Computed values

With HSE06, we obtain for an O vacancy with added 2 F near the interface of amorphous Al2O3 on amorphous InGaZnO4 (6.6 Å into the amorphous InGaZnO4 from interface 2) (remark: one site in one model; shallow levels aren't counted) a q for E$_{VBM}$ ≤ E$_F$ ≤ E$_{CBM}$ in a-InGaZnO$_4$ of 0.00 e. Calculations on aqueous [MnCl(H2O)5]⁺ (octahedral, sextet) with B3LYP-D4/C-PCM with no outer waters yield a bond length r(O-H) at the H bearing the most positive charge of 0.971 Å, a zero point energy E$_{ZP}$ of 315.5 kJ mol⁻¹ and a CN of Mn of 6. Calculations on the gas-phase reaction ZnMe(NEtMe) → ZnMe + NEtMe with CCSD(T)//PBE0-D3(BJ) (remark: not checked against measurements) yield a BDE_298 of 315.2 kJ mol⁻¹. With rev-vdW-DF2, we obtain for atomic Br adsorbed on bare CoSi2(111), ending in a Si-Co-Si trilayer (surface coverage 0.91 /nm²) a shortest bond from adsorbate Br to surface Co of 2.53 Å. Calculations on tetragonal (P42/nmc) Hf$_{0.5}$Zr$_{0.5}$O$_2$ co-doped with Al on 6.25% and Y on 6.25% of the cation sites, with compensating vacancies on 3.12% of the O sites (cell and ions relaxed to zero stress, single Hf$_{14}$Zr$_{14}$Al$_2$Y$_2$O$_{62}$ SQS cell) with r2SCAN+rVV10 (remark: the tetragonal cell is distorted, and is tetragonal only on average) yield an effective coordination number of Al of 4.2, a mean bond length at Al sites of 1.827 Å, an effective coordination number of Hf of 6.7, a mean bond length at Hf sites of 2.133 Å, an effective coordination number of Zr of 6.5 and a mean bond length at Zr sites of 2.142 Å. Calculations on the recoil ejection of SiCl from the surface of Cl-passivated Si(111) (one Cl per top-layer Si) (kick 25° from the outward normal at a random open azimuth to the group SiCl as a whole, which has 3 Si-Si bonds to the surface and whose Si lies 2.06 Å below the highest atom, 1.15 nm² cell at 0 K) with r2SCAN+rVV10 on r2SCAN geometries (remark: the same calculation in r2SCAN missed its lab check on differences between elements' cohesive energies) yield an energy to remove a neutral SiCl fragment to infinity without any relaxation of 6.44 eV. With r2SCAN+rVV10, we obtain for the reaction HCl(g) → HCl(surface, split or whole) on originally adsorbate-free amorphous HfO$_2$ following an uptake of 10.0 HCl per nm² (surface area of 1.20 nm² per cell) (remark: not checked against measurements; a rebuilt layer, which a real surface needn't reach; one patch of a glass that a learned potential made) an integral reaction energy at this coverage, averaged from zero coverage of -1.18 eV and an avg. reaction energy, initial coverage 7.5 nm⁻², final coverage as stated of -0.62 eV. Calculations on the band of the skeletal bend at CH bonded to two C and Hf (mixed with the skeletal bend at Hf bonded to five C and three N; bend of CH bonded to two C and Hf; the higher in wavenumber of 2 such; 2 modes per cell) at the reacting site after the step N-H* + HfCp(NMe2)3 → N-Hf(C5H5)(NMe2)2* + HNMe2 on β-Si$_3$N$_4$(0001) (NH$_2$: 6.0 nm⁻², NH: 6.0 nm⁻²) (in-plane cell area of 1.5 nm²) with PBEsol (remark: such values missed their lab check in r2SCAN+rVV10; the product may have lower forms) yield an intensity-weighted centroid of the harmonic frequencies of 829 1/cm. With optB88-vdW//rev-vdW-DF2, we obtain for Ta((CH3)3CN)(N(CH3)2) adsorbed on N-terminated ε-TaN(10-11) (remark: the same calculation in rev-vdW-DF2 missed its lab check) a formation energy relative to Ta(s), CH$_4$(g), NH$_3$(g) and H$_2$(g) of 1.21 eV. Calculations on Li+Nb co-substituted rocksalt GaN (cation-site fractions: 12.5% Li, 12.5% Nb) (cell and ions relaxed to zero stress, single Ga$_{36}$Li$_6$Nb$_6$N$_{48}$ SQS cell) with r2SCAN+rVV10 (remark: this method missed its lab check) yield an energy referenced to the wurtzite polymorph of 389.6 meV per formula unit. With transition-state theory with Eckart tunneling on ωB97M-V//ωB97X-D3(BJ), we obtain for the gas-phase reaction SiCl(CH3)3 + SiF(OSiH3)3 → SiF(CH3)3 + SiCl(OSiH3)3 (second reactant: a molecular model of a fluoride; surface modeled: silica) (remark: not checked against measurements) a log10(k$_∞$/cm³ molecule⁻¹ s⁻¹) at 100 °C of -36.6, a log10(k$_∞$/cm³ molecule⁻¹ s⁻¹) at 200 °C of -32.2, a log10(k$_∞$/cm³ molecule⁻¹ s⁻¹) at 300 °C of -29.3 and a log10(k$_∞$/cm³ molecule⁻¹ s⁻¹) at 400 °C of -27.2. With HSE06 ΔSCF on r2SCAN geometries, we obtain for a Ga atom (with a share of the trapped electrons; neighbours O at 1.84, 1.90 and 1.99 Å; nearest metal Zn at 2.51 Å; 1.69 Å from the defect) at an O vacancy (charge 0; the missing O was bonded to 1 In, 1 Ga and 2 Zn; nearest metals Ga at 1.7 Å, Zn at 1.8 Å, Zn at 2.3 Å, In at 2.4 Å and Zn at 3.2 Å) in amorphous InGaZnO4 (remark: not checked against measurements; a learned potential made the glass) an E$_B$(Ga 2p) − ⟨E$_B$(Ga 2p, defect-free film)⟩ of -1.01 eV.